First-principles data

RPBE predicts that Al diffusion along the coincidence interface of Ru(0001) with Si-terminated 3C-SiC(111) (matched at 4:3 surface cells, rotated by 30°, SiC strained by 1.4% and 1.4%) (remark: the same calculation in r2SCAN missed its lab check; an idealized interface; metastable, as the host can rebuild around the defect) has an energy of the Al interstitial or interstitialcy above the most stable state of Al there of 2.91 eV.